First-principles data

compound, space group, system, functional, r²SCAN adsorption energy of H2O [eV], r²SCAN adsorption energy of NH3 [eV], H2O adsorption energy minus NH3 adsorption energy with the r2SCAN meta-GGA functional [eV]
CaRuSi, P4/nmm, (001) surface, r²SCAN, -0.76, -0.73, -0.027